{"formula": "TaNbS", "sg": "P4/nmm", "xc": "r²SCAN", "e-ph-limited resistivity at 300 K, minimised over current direction [μΩ-cm]": 61.03, "ρ_max/ρ_min over crystal directions": 2.66, "r2SCAN electron-phonon resistivity at 77 K in the Ziman approximation [μΩ-cm]": 11.36, "r2SCAN relative temperature coefficient of the electron-phonon resistivity, d(ln ρ)/dT, at 300 K [% per K]": 0.37, "Drude relaxation time at 300 K (r2SCAN) [fs]": 5.7, "ħω_p (r²SCAN) [eV]": 3.33}